First-principles data

At the the learned potential PET-MAD (on structures that it relaxed and DFT didn't) level, cubic Laves phase Cr$_2$Ti (ion: Cr, by: vacancy) shows a Cr vacancy migration barrier from a machine-learned potential of 0.51 eV and an E$_m$(V_Cr) for 3D percolation (MLIP) of 0.51 eV.